Computed values

| Compound | Space group | Theory | Volume [Å³/atom] |
|---|---|---|---|
| AgAu3Al4O8 | Imm2 | GGA-PBEsol | 11.0 |
| AlGa2As3 | P31m | GGA-PBEsol | 22.7 |
| Sr2Sb2Te | I4/mmm | r2SCAN+SOC | 33.8 |
| double perovskite Ba2NaO6I | - | MACE-MPA-0 (machine-learned potential) | 15.2 |
| Al8Rh3Ir3 | Pm | r²SCAN | 14.7 |
| ordered Pd3Al0.5In0.5 | Fm-3m | SevenNet-0 (machine-learned potential) | 15.8 |
| ZrSiGe | Pm | r2SCAN+SOC | 17.5 |
| AgAs2 | P21/c | r2SCAN+D3(BJ) | 22.3 |